Computed values

1. cubic BeMo3 (221) surface (Pm-3n): DFT (r2SCAN) specific surface energy 3.00 J m-2